DFT results

Task: estimate the PBEsol result for the A step (close-packed, with a square microfacet) on the (111) surface of Ni (space group Fm-3m) (unreconstructed, one layer high, from the vicinal (223) surface with terraces 9.9 Å wide, mean over the Ni atoms with 9 neighbours within 2.94 Å).
Answer: outward displacement from the bulk position normal to the vicinal surface -0.03 Å, average relative bond-length change Δd/d_bulk -0.6 %, centroid of the occupied d-projected DOS with respect to EF -1.82 eV and site-resolved magnetic moment 0.68 μ_B